First-principles data

## amorphous InGaZnO₄ (a-InGaZnO₄), In atom (bonded to 5 O; to 6 O without the defect; 1.93 Å from the defect) at an O vacancy (charge 0; the missing O was bonded to 1 In, 1 Ga and 1 Zn; nearest metals Zn at 1.6 Å, Ga at 1.9 Å, In at 1.9 Å, Ga at 2.6 Å and Ga at 3.0 Å)
HSE06 on r²SCAN geometries results
remark: such values missed their lab check, which had only other elements; a learned potential made the glass
¹¹⁵In quadrupolar coupling constant C_Q: 270 MHz